DFT results

We ran r2SCAN+rVV10 on a gain peak (mostly the O-H stretch of weakly hydrogen-bonded OH bonded to Si) in the infrared difference spectrum (after less before, reacting groups only, field normal to the surface, 20 cm-1 line width) of the step O-HfCl3* + O → O-HfOCl2* + Cl (earlier: HfCl4 binds at O-H and loses Cl as HCl) on α-cristobalite SiO2(101) with 4.9 single silanols per nm² (1.6 nm² cell) (remark: such values missed their lab check in r2SCAN+rVV10; the product may have lower forms) and found that its harmonic frequency is 3753 1/cm. When the band of the wag of CH2 bonded to C and N (mixed with the umbrella of CH3 bonded to C; 5 modes per cell) at the reacting site after the step Si-H* + Hf(NEt2)4 → Si-Hf(NEt2)3* + HNEt2 on Si(100)-(2×1):H with one H bonded to each Si of every dimer (1.2 nm² per periodic cell) is calculated with rev-vdW-DF2 (remark: the product may have lower forms), the intensity-weighted band centre (harmonic) is 1334 1/cm. When the band of the rock of CH3 bonded to C (mixed with the rock of CH2 bonded to C and N; the 3rd highest in wavenumber of 3 such; one mode per cell) at the reacting site after the step Hf(NEtMe)4 → Hf(NEtMe)3* + NEtMe* on bare β-Si3N4(0001) (1.5 nm² cell) is calculated with r2SCAN+rVV10 (remark: such values missed their lab check in r2SCAN+rVV10; the product may have lower forms), the harmonic frequency is 794 1/cm and the harmonic freq. (deuterated, H → D) is 586 1/cm. We ran PBEsol at r2SCAN's lattice on the complex formed by a N atom occupying an O lattice site and a Mg atom occupying a Hf lattice site in polar orthorhombic HfO₂ (Pca2₁) (charge +2, at a 3-fold site of O, C1 symmetry, local vibrational mode: the 2nd highest of 2, an asymmetric O-N-O stretch) (remark: its lab check passed, but had no case like this) and found that its harmonic vibrational frequency is 932 1/cm.